Relaxed structures from a DFT study of an O vacancy near the interface of Al2O3 on Al0.25Ga0.75N(0001)

They can include metastable forms and reference structures, such as a clean host or a free molecule. Learned potentials proposed many of the starting structures, and made any amorphous part.

A reaction's end (Al71Ga56H6N75O78, charge +2), relaxed in r2SCAN:
286
Lattice="11.4785 0 0 -0.4415 11.47 0 -0.3357 -0.4538 23.5157" pbc="T T T"
N 3.489 0.892 0.004
N 5.55 3.144 0.011
N 0.828 10.128 0.045
N 2.525 4.005 0.118
N 10.992 4.744 0.082
N 6.929 8.576 0.148
N 0.382 1.656 0.171
N 8.739 2.377 0.15
N 4.698 6.296 0.194
N 3.943 9.336 0.25
N 6.535 0.154 0.306
N 1.743 7.086 0.262
N 10.078 8.002 0.326
N 9.108 10.954 0.305
Al 5.156 1.436 0.732
Ga 2.194 2.182 0.727
Ga 10.525 2.932 0.75
Ga 7.298 3.636 0.673
Ga 6.524 6.737 0.737
Ga 4.312 4.463 0.761
Ga 1.236 5.262 0.818
Ga 9.466 5.577 0.781
Ga 2.581 10.648 0.769
Ga 10.963 11.335 0.807
Al 8.274 0.716 0.89
Al 3.492 7.581 0.852
Ga 0.474 8.428 0.855
Ga 8.61 9.196 0.904
Al 5.649 9.83 0.861
H 9.96 7.385 1.124
N 7.398 3.723 2.65
N 5.171 1.385 2.664
N 2.153 2.167 2.693
N 10.519 2.964 2.689
N 4.317 4.484 2.71
N 9.6 6.005 2.667
N 6.527 6.787 2.686
N 3.395 7.56 2.728
N 5.664 9.882 2.734
N 2.55 10.668 2.72
N 10.944 11.368 2.74
N 8.236 0.676 2.755
N 1.24 5.307 2.754
N 0.393 8.305 2.775
N 8.72 9.088 2.796
Al 6.499 0.175 3.347
Al 3.442 0.931 3.346
Ga 5.632 3.186 3.321
Ga 2.551 3.971 3.348
Ga 4.751 6.278 3.344
Ga 0.372 1.692 3.364
Ga 8.735 2.468 3.354
Ga 10.961 4.74 3.377
Ga 7.813 5.499 3.354
Al 1.686 7.044 3.384
Ga 10.07 7.816 3.395
Ga 6.946 8.566 3.403
Ga 3.867 9.362 3.357
Ga 0.808 10.122 3.409
Ga 9.164 10.895 3.407
N 6.52 0.173 5.237
N 3.405 0.895 5.252
N 0.312 1.719 5.308
N 8.783 2.474 5.299
N 5.648 3.211 5.266
N 2.544 3.975 5.29
N 10.923 4.706 5.319
N 7.814 5.541 5.288
N 4.799 6.311 5.292
N 1.663 7.035 5.269
N 10.033 7.828 5.316
N 6.99 8.553 5.341
N 3.84 9.385 5.296
N 0.824 10.123 5.341
N 9.172 10.832 5.342
Ga 8.282 0.677 5.931
Ga 5.177 1.425 5.907
Al 10.503 2.955 5.947
Ga 7.415 3.727 5.918
Ga 4.322 4.504 5.891
Ga 9.604 6.017 5.927
Al 6.529 6.801 5.91
Ga 3.432 7.577 5.919
Ga 0.351 8.323 5.946
Al 8.731 9.081 5.934
Ga 5.633 9.864 5.921
Al 2.553 10.63 5.932
Ga 11.389 -0.084 5.971
Ga 2.1 2.19 5.952
Ga 1.224 5.253 5.953
N 5.164 1.444 7.85
N 4.273 4.493 7.825
N 6.537 6.802 7.789
N 8.756 9.093 7.821
N 2.569 10.604 7.825
N -0.056 -0.052 7.919
N 8.288 0.704 7.88
N 2.06 2.227 7.921
N 10.499 2.904 7.851
N 7.443 3.698 7.862
N 1.252 5.223 7.919
N 9.619 6.01 7.857
N 3.434 7.62 7.864
N 0.348 8.313 7.884
N 5.589 9.871 7.86
Ga 5.632 3.234 8.442
Ga 4.761 6.297 8.416
Ga 6.965 8.613 8.444
Ga 6.505 0.19 8.505
Ga 3.399 0.92 8.514
Al 0.332 1.689 8.544
Al 8.751 2.446 8.467
Al 2.575 3.969 8.481
Ga 10.909 4.717 8.508
Ga 7.841 5.52 8.472
Ga 1.681 7.05 8.511
Ga 10.059 7.791 8.512
Al 3.858 9.375 8.475
Ga 0.811 10.094 8.542
Ga 9.196 10.882 8.503
N 8.779 2.465 10.349
N 4.769 6.28 10.331
N 5.609 3.271 10.376
N 2.655 3.981 10.39
N 7.814 5.534 10.416
N 6.942 8.692 10.375
N 3.857 9.413 10.37
N 9.216 10.883 10.446
N 6.464 0.203 10.464
N 3.372 0.89 10.481
N 0.305 1.684 10.492
N 10.877 4.695 10.475
N 1.693 7.027 10.483
N 10.063 7.758 10.454
N 0.852 10.046 10.504
Ga 7.41 3.713 10.923
Ga 1.235 5.198 10.895
Ga 5.129 1.514 11.03
Al 10.459 2.93 11.047
Al 4.387 4.564 10.984
Ga 6.504 6.86 10.961
Ga 3.496 7.596 10.977
Ga 8.749 9.107 11
Al 5.6 9.903 10.987
Ga 8.282 0.682 11.069
Ga 2.088 2.228 11.06
Ga 0.341 8.258 11.143
Al 2.556 10.6 11.116
Ga -0.058 -0.18 11.182
Ga 9.542 6.008 11.17
H 8.314 0.686 12.604
O 4.751 4.772 12.742
O 1.146 4.987 12.727
O 6.598 7.332 12.73
O 5.348 9.893 12.728
O 4.746 2.033 12.85
O 7.35 3.376 12.762
O 3.87 7.471 12.782
O 9.067 8.966 12.826
O 10.412 2.979 12.876
O 2.6 10.794 12.914
O 1.876 2.418 12.987
O 9.003 6.106 13.004
O 0.228 7.886 13.049
O -0.241 10.741 12.991
Al 5.699 3.403 13.619
Al 8.156 7.648 13.551
Al 0.528 3.543 13.662
Al 5.32 8.278 13.691
Al 8.775 2.859 13.753
Al 3.981 6.022 13.805
Al 0.827 6.379 13.778
Al 4.182 10.722 13.819
Al 10.58 9.212 13.93
Al 3.329 2.174 13.979
Al 1.147 11.173 14.188
O 8.687 1.29 14.63
O -0.372 5.394 14.628
O 2.393 6.174 14.655
O 5.541 0.399 14.809
O 4.135 3.568 14.828
Al 9.326 5.704 14.781
O 6.96 8.55 14.761
O 5.09 6.764 14.934
O 4.247 9.299 14.863
O 3.086 0.714 15.008
O 9.568 7.595 14.996
O 0.429 0.812 15.064
O 6.673 2.927 15.1
O 9.035 3.952 15.077
O 0.755 9.665 15.126
O 9.483 10.189 15.123
Al 10.159 0.445 15.26
Al 7.037 1.097 15.424
O 0.843 3.365 15.405
O 7.527 5.851 15.545
Al 8.002 9.541 15.831
Al 6.499 7.229 16.009
Al 7.501 4.143 16.191
Al 4.503 0.759 16.335
Al -0.127 4.749 16.335
Al 2.347 6.349 16.419
O 7.268 11.01 16.4
Al 0.538 1.937 16.543
Al 4.032 9.025 16.548
Al 4.349 3.881 16.564
O 2.517 8.098 16.748
O 10.298 1.268 16.798
Al 0.997 9.113 16.764
O 9.744 5.698 16.871
O 0.751 6.114 16.935
Al 9.624 7.472 16.886
O 6.141 1.337 17.036
O 7.982 8.193 17.009
O 3.819 2.284 17.111
O 5.925 4.439 17.239
O 5.32 7.956 17.245
O 3.277 5.128 17.293
O 10.821 8.734 17.305
O 3.948 10.662 17.292
O -0.237 3.412 17.553
O 8.465 3.719 17.71
Al 7.153 0.279 17.91
Al 9.592 2.39 17.95
O 1.51 1.354 18.002
O 1.571 9.814 18.363
Al 9.086 5.249 18.593
O 8.456 1.105 18.666
Al 3.231 2.231 18.765
O 9.69 7.112 18.934
Al 5.847 4.544 19.037
Al 5.065 7.58 18.957
Al 10.284 9.203 18.952
Al 1.518 -0.073 19.087
O 5.903 10.685 19.081
O -0.629 10.918 19.149
O 2.104 3.605 19.19
Al 2.89 5.241 19.214
O 8.695 10.008 19.227
Al 4.074 10.578 19.185
Al 0.283 3.338 19.315
O 4.626 5.923 19.317
O 3.752 8.742 19.285
O 1.676 6.591 19.369
Al 9.847 0.378 19.518
O 3.393 0.536 19.466
O 10.546 2.048 19.475
O 4.794 3.15 19.534
O 10.663 4.84 19.541
Al 1.944 8.384 19.517
O 7.508 5.064 19.684
Al -0.178 6.588 19.681
Al 7.115 9.571 19.682
O 6.526 7.954 19.852
O 0.106 8.445 19.967
O 1.564 -0.313 21.01
O 0.559 3.479 21.205
O 2.967 5.072 21.17
O 3.991 10.568 21.198
O 9.288 0.505 21.261
O 6.889 2.554 21.276
O 2.038 8.619 21.34
O 3.384 2.215 21.436
Al 5.127 2.907 21.41
Al 7.426 4.411 21.423
O 5.637 4.699 21.432
Al 3.164 0.391 21.536
O 9.087 3.672 21.467
O 10.81 6.303 21.481
O 7.197 9.714 21.47
H 8.106 7.143 21.6
O 4.786 7.596 21.596
Al 0.479 9.551 21.611
Al 10.647 4.471 21.656
O 10.03 9.222 21.657
Al 8.478 2.01 21.788
Al 2.222 3.566 21.753
Al 4.384 5.858 21.838
Al 6.553 8.064 21.751
Al 3.647 8.965 21.901
Al 9.674 7.506 22.004
Al 8.728 10.392 22.006
H 0.059 1.183 22.665
H 6.215 -0.351 22.797
H 1.382 6.651 22.756
N 7.469 4.976 23.428

A reaction's end (Al71Ga56H6N75O78, charge +2), relaxed in r2SCAN:
286
Lattice="11.4785 0 0 -0.4415 11.47 0 -0.3357 -0.4538 23.5157" pbc="T T T"
N 3.478 0.884 0.011
N 5.571 3.166 0.005
N 8.741 2.38 0.144
N 2.522 4.003 0.125
N 10.966 4.799 0.12
N 0.79 10.091 0.059
N 0.353 1.679 0.188
N 4.691 6.3 0.192
N 6.923 8.573 0.165
N 6.532 0.157 0.302
N 1.728 7.086 0.271
N 10.018 7.835 0.3
N 3.939 9.336 0.25
N 9.098 10.91 0.307
Al 5.156 1.444 0.731
Ga 2.174 2.179 0.736
Ga 7.341 3.665 0.726
Ga 10.499 3.006 0.772
Ga 4.308 4.464 0.77
Ga 1.229 5.262 0.831
Ga 9.579 5.986 0.792
Ga 6.519 6.737 0.76
Ga 2.551 10.627 0.775
Ga 10.946 11.339 0.808
Al 8.282 0.703 0.888
Al 3.471 7.584 0.858
Ga 0.351 8.353 0.858
Ga 8.666 9.091 0.907
Al 5.65 9.832 0.871
N 5.166 1.387 2.66
N 2.147 2.166 2.698
N 10.512 2.967 2.705
N 7.393 3.717 2.678
N 4.314 4.484 2.713
N 9.598 6.006 2.734
N 6.522 6.784 2.701
N 3.391 7.558 2.732
N 5.658 9.883 2.74
N 2.543 10.665 2.721
N 10.937 11.368 2.741
N 8.233 0.677 2.753
N 1.236 5.303 2.765
N 0.382 8.3 2.784
N 8.717 9.084 2.806
Al 6.497 0.177 3.346
Al 3.436 0.928 3.343
Ga 5.627 3.185 3.33
Ga 0.362 1.691 3.364
Ga 8.736 2.463 3.365
Ga 2.544 3.971 3.353
Ga 10.943 4.745 3.386
Ga 7.828 5.497 3.361
Ga 4.747 6.279 3.352
Al 1.676 7.044 3.386
Ga 10.06 7.797 3.385
Ga 6.946 8.567 3.406
Ga 3.862 9.361 3.359
Ga 0.797 10.112 3.402
Ga 9.157 10.885 3.402
N 6.518 0.172 5.237
N 3.403 0.892 5.251
N 0.31 1.717 5.311
N 8.781 2.471 5.309
N 5.644 3.208 5.274
N 2.543 3.972 5.295
N 10.923 4.702 5.335
N 7.808 5.537 5.301
N 4.795 6.309 5.299
N 1.661 7.033 5.274
N 10.03 7.83 5.325
N 6.986 8.552 5.346
N 3.837 9.383 5.298
N 0.821 10.122 5.339
N 9.168 10.832 5.342
Ga 8.281 0.674 5.931
Ga 5.173 1.423 5.907
Ga 2.097 2.186 5.949
Ga 7.413 3.727 5.922
Ga 4.319 4.502 5.894
Ga 9.603 6.02 5.925
Al 6.528 6.799 5.912
Ga 3.427 7.576 5.918
Ga 0.343 8.322 5.941
Al 8.731 9.079 5.932
Ga 5.631 9.862 5.918
Al 2.548 10.628 5.928
Ga 11.386 -0.087 5.966
Al 10.502 2.953 5.95
Ga 1.22 5.252 5.953
N 4.274 4.491 7.829
N 6.536 6.801 7.794
N 8.754 9.092 7.823
N 2.568 10.602 7.824
N -0.057 -0.055 7.918
N 8.287 0.702 7.883
N 5.163 1.441 7.852
N 2.06 2.223 7.921
N 10.498 2.9 7.857
N 7.442 3.694 7.869
N 1.253 5.221 7.924
N 9.618 6.007 7.861
N 3.435 7.619 7.865
N 0.347 8.312 7.885
N 5.587 9.87 7.862
Ga 5.632 3.231 8.441
Ga 4.76 6.295 8.413
Ga 6.964 8.611 8.44
Ga 6.505 0.188 8.502
Ga 3.398 0.917 8.509
Al 0.332 1.685 8.54
Al 8.751 2.444 8.467
Al 2.576 3.965 8.476
Ga 10.908 4.715 8.504
Ga 7.841 5.517 8.47
Ga 1.681 7.049 8.504
Ga 10.058 7.788 8.506
Al 3.857 9.374 8.471
Ga 0.81 10.092 8.536
Ga 9.195 10.88 8.499
N 4.77 6.277 10.33
N 8.78 2.463 10.353
N 5.611 3.267 10.378
N 2.659 3.976 10.386
N 7.815 5.529 10.418
N 6.942 8.689 10.374
N 3.858 9.412 10.369
N 9.217 10.881 10.445
N 6.466 0.201 10.464
N 3.373 0.887 10.479
N 0.306 1.681 10.49
N 10.88 4.692 10.477
N 1.696 7.026 10.48
N 10.063 7.754 10.453
N 0.854 10.045 10.502
Ga 7.411 3.71 10.923
Ga 1.241 5.195 10.88
Ga 5.13 1.51 11.024
Al 10.462 2.927 11.043
Al 4.388 4.56 10.978
Ga 6.505 6.857 10.954
Ga 3.498 7.595 10.969
Ga 8.75 9.105 10.99
Al 5.602 9.902 10.979
Ga 8.284 0.679 11.067
Ga 2.089 2.225 11.051
Ga 0.343 8.255 11.131
Al 2.557 10.599 11.111
Ga -0.057 -0.181 11.174
Ga 9.544 6.002 11.164
H 8.32 0.687 12.603
O 4.756 4.767 12.739
O 1.177 4.985 12.715
O 6.603 7.321 12.728
O 5.359 9.891 12.724
O 7.351 3.369 12.768
O 3.879 7.471 12.777
O 9.071 8.962 12.819
O 4.748 2.024 12.851
O 10.418 2.979 12.877
O 2.606 10.798 12.913
O 1.874 2.409 12.981
O 9.006 6.092 13.009
O 0.232 7.885 13.044
O -0.238 10.743 12.988
Al 8.166 7.639 13.538
Al 5.699 3.396 13.614
Al 8.783 2.853 13.747
Al 0.538 3.55 13.651
Al 5.327 8.276 13.679
Al 3.989 6.02 13.794
Al 0.841 6.377 13.758
Al 4.191 10.719 13.808
Al 10.586 9.213 13.913
Al 3.326 2.169 13.971
Al 1.15 11.176 14.181
O 8.683 1.291 14.634
O -0.352 5.364 14.595
O 2.402 6.178 14.646
O 5.539 0.396 14.811
O 4.127 3.565 14.82
Al 9.343 5.691 14.783
O 6.966 8.542 14.753
O 5.092 6.757 14.934
O 4.257 9.298 14.857
O 3.082 0.72 15.014
O 9.578 7.593 14.982
O 0.426 0.806 15.066
O 6.656 2.925 15.114
O 9.025 3.939 15.086
O 0.769 9.668 15.118
O 9.487 10.186 15.115
Al 10.157 0.442 15.258
Al 7.034 1.094 15.426
O 0.873 3.353 15.396
O 7.528 5.845 15.577
Al 8.004 9.539 15.815
Al 6.5 7.231 16
Al 7.492 4.138 16.195
Al 4.502 0.756 16.333
Al -0.073 4.734 16.301
Al 2.369 6.357 16.405
O 7.269 11.002 16.39
Al 0.54 1.928 16.537
Al 4.342 3.872 16.549
Al 4.04 9.034 16.539
O 2.529 8.104 16.746
O 10.293 1.261 16.8
O 9.791 5.706 16.789
Al 1.012 9.123 16.754
O 0.776 6.107 16.919
Al 9.64 7.491 16.855
O 6.143 1.321 17.045
O 7.989 8.196 17
O 3.824 2.282 17.116
O 5.324 7.962 17.241
O 5.917 4.41 17.257
O 3.282 5.125 17.286
O 10.834 8.747 17.289
O 3.948 10.663 17.293
O -0.241 3.404 17.531
O 8.469 3.754 17.754
Al 7.158 0.252 17.907
Al 9.591 2.392 17.946
O 1.512 1.358 18.005
O 1.568 9.821 18.361
Al 9.229 5.267 18.474
O 8.448 1.111 18.658
Al 3.206 2.219 18.757
O 9.694 7.086 18.871
Al 5.038 7.587 18.944
Al 10.31 9.239 18.932
Al 5.771 4.525 19.034
Al 1.525 -0.069 19.096
O 5.917 10.63 19.067
O -0.628 10.944 19.146
O 2.097 3.606 19.181
Al 2.872 5.243 19.209
O 8.701 10.003 19.182
Al 4.079 10.581 19.191
Al 0.277 3.351 19.316
O 4.615 5.926 19.294
O 3.749 8.749 19.283
O 1.687 6.601 19.366
Al 9.837 0.387 19.518
O 3.391 0.535 19.463
O 10.533 2.064 19.479
O 10.71 4.863 19.467
Al 1.938 8.396 19.518
O 4.787 3.135 19.557
O 7.507 5.286 19.603
Al 7.14 9.511 19.647
H 7.319 6.252 19.728
Al -0.168 6.596 19.672
O 6.562 7.865 19.816
O 0.101 8.441 19.941
O 1.562 -0.312 21.013
O 0.548 3.514 21.207
O 2.992 5.058 21.161
O 3.99 10.574 21.193
O 9.259 0.501 21.251
O 6.904 2.614 21.286
O 2.032 8.631 21.335
O 3.379 2.217 21.444
Al 5.125 2.916 21.437
O 9.079 3.726 21.44
O 5.679 4.755 21.38
O 10.796 6.308 21.439
O 7.204 9.677 21.429
Al 3.158 0.392 21.557
H 8.095 7.134 21.581
O 4.791 7.611 21.57
O 10.027 9.244 21.608
Al 0.471 9.559 21.634
Al 7.424 4.418 21.656
Al 10.651 4.496 21.739
Al 8.493 2.027 21.788
Al 2.215 3.569 21.769
Al 6.554 8.06 21.798
Al 4.384 5.874 21.851
Al 3.64 8.975 21.91
Al 9.692 7.531 22.014
Al 8.715 10.385 22.012
H 0.03 1.209 22.681
H 6.207 -0.35 22.794
H 1.363 6.651 22.765
N 7.506 5.007 23.502

A reaction's end (Al71Ga56H6N75O78, charge +2), relaxed in r2SCAN:
286
Lattice="11.4785 0 0 -0.4415 11.47 0 -0.3357 -0.4538 23.5157" pbc="T T T"
N 3.511 0.89 0.036
N 5.598 3.158 0.026
N 2.543 3.997 0.133
N 6.952 8.561 0.134
N 0.378 1.684 0.213
N 8.766 2.363 0.168
N 10.999 4.789 0.163
N 4.714 6.303 0.203
N 3.942 9.329 0.216
N 0.83 10.131 0.158
N 6.556 0.146 0.302
N 1.751 7.088 0.277
N 10.076 7.841 0.256
N 9.147 10.896 0.304
Al 5.193 1.446 0.748
Ga 7.375 3.686 0.691
Ga 6.56 6.718 0.731
Ga 2.2 2.181 0.757
Ga 10.512 3 0.795
Ga 4.338 4.462 0.77
Ga 1.262 5.261 0.849
Ga 9.594 5.993 0.771
Al 5.67 9.815 0.84
Ga 2.609 10.64 0.82
Al 8.308 0.683 0.886
Al 3.497 7.581 0.858
Ga 0.382 8.353 0.877
Ga 8.7 9.071 0.878
Ga 10.961 11.362 0.865
N 5.189 1.383 2.673
N 2.167 2.163 2.716
N 10.53 2.964 2.724
N 7.416 3.719 2.664
N 4.332 4.481 2.717
N 9.619 6.012 2.722
N 6.545 6.779 2.684
N 3.409 7.558 2.733
N 5.674 9.872 2.719
N 8.254 0.664 2.752
N 1.259 5.303 2.779
N 0.403 8.301 2.797
N 8.74 9.077 2.785
N 2.575 10.665 2.752
N 10.954 11.373 2.781
Al 6.516 0.165 3.34
Ga 5.654 3.187 3.324
Ga 4.771 6.276 3.343
Al 3.461 0.931 3.362
Ga 0.381 1.698 3.388
Ga 8.747 2.46 3.36
Ga 2.566 3.971 3.363
Ga 10.959 4.749 3.385
Ga 7.849 5.495 3.351
Al 1.698 7.043 3.394
Ga 10.076 7.795 3.385
Ga 6.967 8.559 3.388
Ga 3.889 9.353 3.369
Ga 0.821 10.111 3.416
Ga 9.169 10.874 3.408
N 6.53 0.165 5.234
N 3.417 0.892 5.266
N 0.324 1.718 5.33
N 8.791 2.466 5.308
N 5.657 3.206 5.273
N 2.555 3.971 5.304
N 10.934 4.702 5.336
N 7.821 5.536 5.295
N 4.807 6.307 5.295
N 1.674 7.031 5.28
N 10.042 7.83 5.326
N 6.999 8.549 5.334
N 3.852 9.378 5.305
N 0.835 10.119 5.35
N 9.178 10.826 5.347
Ga 8.29 0.67 5.928
Ga 5.191 1.42 5.908
Ga 7.425 3.725 5.918
Ga 4.332 4.5 5.894
Ga 9.613 6.018 5.923
Al 6.539 6.796 5.904
Ga 3.44 7.57 5.922
Ga 0.355 8.319 5.945
Al 8.74 9.073 5.932
Ga 5.646 9.856 5.918
Al 2.563 10.624 5.934
Ga -0.082 -0.09 5.968
Ga 2.111 2.187 5.961
Al 10.51 2.954 5.952
Ga 1.23 5.249 5.956
N 4.276 4.488 7.832
N 6.537 6.799 7.788
N 8.755 9.089 7.823
N 2.574 10.598 7.828
N -0.053 -0.058 7.92
N 8.29 0.7 7.881
N 5.172 1.438 7.854
N 2.067 2.222 7.933
N 10.501 2.9 7.86
N 7.445 3.693 7.867
N 1.255 5.218 7.927
N 9.622 6.006 7.859
N 3.435 7.613 7.869
N 0.352 8.308 7.888
N 5.59 9.865 7.862
Ga 5.635 3.23 8.44
Ga 4.762 6.292 8.412
Ga 6.964 8.607 8.438
Ga 6.51 0.181 8.504
Ga 3.407 0.912 8.508
Al 0.335 1.683 8.538
Al 8.752 2.441 8.464
Al 2.577 3.967 8.483
Ga 10.911 4.714 8.505
Ga 7.843 5.517 8.461
Ga 1.68 7.042 8.512
Ga 10.061 7.787 8.502
Al 3.86 9.367 8.473
Ga 0.814 10.088 8.535
Ga 9.197 10.878 8.493
N 4.761 6.274 10.33
N 8.776 2.458 10.351
N 5.606 3.267 10.378
N 2.648 3.979 10.4
N 7.811 5.532 10.408
N 10.059 7.757 10.448
N 6.933 8.686 10.372
N 3.85 9.4 10.371
N 9.213 10.881 10.437
N 6.465 0.191 10.467
N 3.38 0.879 10.479
N 0.306 1.68 10.49
N 10.873 4.692 10.478
N 1.683 7.016 10.492
N 0.85 10.042 10.5
Ga 7.409 3.712 10.909
Ga 1.225 5.19 10.909
Ga 6.496 6.852 10.944
Ga 5.135 1.505 11.022
Ga 2.096 2.215 11.036
Al 10.458 2.926 11.034
Al 4.381 4.56 10.981
Ga 3.485 7.584 10.976
Ga 8.742 9.104 10.975
Al 5.59 9.894 10.988
Ga 8.281 0.674 11.068
Ga 0.335 8.256 11.136
Al 2.552 10.591 11.11
Ga -0.063 -0.184 11.163
Ga 9.537 6.008 11.155
H 8.318 0.676 12.604
O 4.727 4.765 12.744
O 6.554 7.309 12.719
O 5.307 9.877 12.728
O 4.763 2.02 12.848
O 7.352 3.389 12.754
O 1.111 4.973 12.758
O 3.814 7.443 12.794
O 9.032 8.968 12.803
O 10.423 2.973 12.87
O 2.576 10.791 12.912
O 1.903 2.388 12.974
O 8.992 6.118 12.99
O 0.21 7.896 13.049
O -0.26 10.738 12.978
Al 8.109 7.655 13.524
Al 5.698 3.409 13.599
Al 0.564 3.467 13.629
Al 8.783 2.882 13.738
Al 5.269 8.26 13.679
Al 3.942 5.996 13.825
Al 0.828 6.393 13.785
Al 4.154 10.712 13.826
Al 10.541 9.226 13.893
Al 3.353 2.151 13.972
Al 1.129 11.169 14.171
O 8.682 1.327 14.633
O -0.372 5.554 14.731
O 2.364 6.163 14.714
O 6.892 8.569 14.72
O 5.528 0.387 14.812
O 4.13 3.559 14.824
Al 9.321 5.741 14.755
O 5.063 6.752 14.928
O 4.186 9.284 14.868
O 3.079 0.699 15.007
O 0.417 0.843 15.015
O 9.036 3.995 15.049
O 9.457 7.627 14.977
O 6.664 2.939 15.087
O 0.71 9.679 15.135
O 9.442 10.207 15.076
Al 10.15 0.455 15.23
Al 7.02 1.117 15.411
O 0.805 3.392 15.379
O 7.514 5.881 15.577
Al 7.94 9.578 15.76
Al 6.445 7.255 15.998
Al 7.497 4.154 16.166
Al 4.49 0.743 16.337
Al -0.149 4.769 16.36
O 7.252 11.045 16.373
Al 0.533 1.938 16.517
Al 2.323 6.303 16.49
Al 4.38 3.861 16.558
Al 3.963 9.01 16.554
O 10.313 1.207 16.798
Al 9.455 7.49 16.833
O 2.437 8.077 16.783
Al 0.915 9.096 16.76
O 9.748 5.735 16.894
O 6.124 1.348 17.031
O 7.858 8.264 16.969
O 3.817 2.274 17.104
O 5.952 4.41 17.241
O 0.785 5.999 17.16
O 5.246 7.942 17.248
O 3.333 5.108 17.31
O 10.702 8.704 17.259
O 3.921 10.65 17.302
O -0.256 3.369 17.52
O 8.473 3.673 17.657
Al 7.146 0.294 17.894
Al 9.606 2.354 17.921
O 1.508 1.351 17.974
O 1.493 9.815 18.363
Al 9.055 5.166 18.556
O 8.464 1.086 18.663
Al 3.237 2.231 18.757
O 9.152 7.039 18.894
Al 10.344 9.282 18.91
Al 5.886 4.515 19.039
Al 5.051 7.59 18.975
Al 1.544 -0.038 19.094
O 5.9 10.709 19.081
O 2.106 3.588 19.183
Al 3.015 5.167 19.243
H 8.271 7.317 19.203
O 8.723 9.991 19.215
Al 4.07 10.585 19.196
O -0.601 10.947 19.203
Al 0.28 3.344 19.294
O 4.709 5.912 19.323
O 3.725 8.756 19.305
O 10.678 4.88 19.393
Al 9.854 0.396 19.54
O 3.381 0.536 19.452
O 10.545 2.058 19.47
O 4.781 3.172 19.538
O 1.88 6.548 19.464
Al 1.9 8.37 19.476
O 7.532 4.985 19.69
Al 0.083 6.396 19.675
O 0.022 8.156 19.651
Al 7.125 9.628 19.694
O 6.565 7.982 19.814
O 1.564 -0.207 21.068
O 0.571 3.532 21.187
O 3.049 5.01 21.185
O 3.975 10.57 21.192
O 9.311 0.495 21.272
O 6.92 2.552 21.287
O 1.92 8.709 21.288
O 10.899 6.24 21.424
O 3.419 2.214 21.453
Al 5.162 2.924 21.459
O 9.142 3.661 21.472
Al 7.472 4.415 21.471
O 5.685 4.704 21.457
H 8.211 7.232 21.517
O 7.253 9.716 21.467
Al 3.193 0.418 21.59
O 4.79 7.608 21.552
O 10.194 9.267 21.568
Al 8.505 2.006 21.819
Al 2.239 3.552 21.776
Al 10.677 4.45 21.809
Al 6.585 8.07 21.759
Al 0.525 9.738 21.809
Al 4.426 5.855 21.86
Al 3.598 8.954 21.862
Al 9.822 7.52 21.958
Al 8.803 10.37 22.009
H 0.046 1.207 22.707
H 6.235 -0.345 22.793
H 1.369 6.637 22.773
N 7.552 5.01 23.448
